Simulation summary

## amorphous indium gallium zinc oxide with an atomic ratio of In:Ga:Zn = 2:1:3, Ga atom (bonded to 5 O; 2.48 Å from the defect) at interstitial H (charge +1; as a hydroxyl; nearest metals Zn at 2.3 Å, Zn at 2.4 Å, Ga at 2.5 Å, In at 2.9 Å and In at 2.9 Å)
LAK on r²SCAN geometries results
remark: such values missed their lab check; a learned potential made the glass; the sign means little, as η is near 1
quadrupole coupling C_Q of ⁷¹Ga: 24.9 MHz